Calculated properties

Q: What does r²SCAN give for an H atom (neighbours Ga at 1.57 Å (which has 3 O); nearest O at 2.78 and 2.79 Å) at an O vacancy holding one H (charge 0; as H on metal; the missing O was bonded to 1 Ga and 3 Zn; nearest metals Ga at 1.9 Å, Zn at 2.4 Å, Zn at 2.6 Å, Ga at 2.8 Å and Zn at 2.9 Å) in amorphous gallium zinc oxide with an atomic Ga:Zn ratio of 1:1 (remark: a learned potential made the glass; this form is never the stable one in HSE06)?
A: The spin-up minus spin-down s-electron count in the atomic PAW sphere is 0.003 electrons.

Task: estimate the HSE06 on r2SCAN geometries result for an O atom (neighbours Zn at 1.94 Å (which has 4 O), Zn at 1.94 Å (3 O), In at 2.28 Å (5 O), In at 2.35 Å (6 O); 2.55 Å from the defect) at an O vacancy (charge +1; the missing O was bonded to 4 Zn; nearest metals Zn at 1.9 Å, Zn at 1.9 Å, Zn at 2.0 Å, Zn at 2.4 Å and Zn at 3.4 Å) in amorphous indium zinc oxide with an atomic In:Zn ratio of 1:2 (remark: a learned potential made the glass; it may ionize in a larger cell; this form is never the stable one in HSE06).
Answer: spin-up minus spin-down s-electron count in the atomic PAW sphere 0.006 electrons and α minus β p-electron population in the atom's PAW sphere 0.044 electrons

Task: estimate the r²SCAN result for an O atom (neighbours Ga at 1.90 Å (which has 3 O), Ga at 1.91 Å (5 O), Ga at 1.97 Å (5 O); 3.41 Å from the defect) at an O vacancy (charge +1; the missing O was bonded to 3 Ga; nearest metals Ga at 1.9 Å, Ga at 2.1 Å, Ga at 2.4 Å, Ga at 2.4 Å and Ga at 3.2 Å) in amorphous gallium zinc oxide with an atomic Ga:Zn ratio of 5:1 (remark: a learned potential made the glass; this form is never the stable one in HSE06).
Answer: spin-up minus spin-down s-electron count in the atomic PAW sphere 0.007 electrons and α minus β p-electron population in the atom's PAW sphere 0.061 electrons

Q: What does r²SCAN give for an O atom (neighbours Ga at 1.86 Å (which has 4 O), Zn at 2.07 Å (4 O), Ga at 2.18 Å (5 O), In at 2.27 Å (5 O); 2.53 Å from the defect) at an O vacancy (charge +1; the missing O was bonded to 1 In, 1 Ga and 1 Zn; nearest metals Ga at 1.8 Å, In at 2.1 Å, Zn at 2.7 Å, Zn at 3.0 Å and Ga at 3.4 Å) in amorphous InGaZnO4 (remark: a learned potential made the glass; this form is never the stable one in HSE06)?
A: The spin-up minus spin-down s-electron count in the atomic PAW sphere is 0.011 electrons and the α minus β p-electron population in the atom's PAW sphere is 0.068 electrons.